Calculated properties

clean TiN(100) vs. amorphous Si3N4 (4.3 NH2/nm², 4.3 NH/nm²), initial uptake of (2,4-dimethylpentadienyl)(ethylcyclopentadienyl)ruthenium after the inhibitor pyridine (100 Pa; a full layer wherever it stays), precursor at 10 Pa by transition-state theory on optB88-vdW//r²SCAN+rVV10 (no better than guessing on published processes) (remark: r2SCAN+rVV10 missed its lab check on sticking probabilities; first steps on ideal surfaces, not a film's selectivity; one patch of a glass that a learned potential made; the limits are for a further step that takes 1 s or no time; the slab has a lower form; this approach missed its lab check on selectivity; uptake on Si3N4 may be too low; uptake on TiN(100) may be too low) => lower limit of log10 of the uptake rate on TiN(100) over that on Si3N4 (150 °C) -77.8, upper limit of log10 of the uptake rate on TiN(100) over that on Si3N4 (150 °C) -69.8